DFT results

- orthorhombic Ba$_{2}$La$_{2}$Ni$_{4}$O$_{11}$ in Cmmm: PBE+U lattice constant a 7.979 Å, lattice constant b 15.58 Å, lattice constant c 3.920 Å
- orthorhombic In$_{3}$AlP$_{2}$As$_{2}$ in Pmm2, -3% equibiaxial strain in (001): DFT-LDA calculated smallest direct gap 0.331 eV
- orthorhombic PbFeNb$_{2}$O$_{7}$ in Cmc2$_{1}$: PBE+U formation energy -2.46 eV per atom
- Mg6S3Te2Se in P31m: GGA-PBE shear modulus (Hill average) 15.74 GPa, Young's modulus (Hill average) 42.18 GPa, elastic constant C11 67.07 GPa, elastic constant C12 35.31 GPa, elastic constant C13 30.48 GPa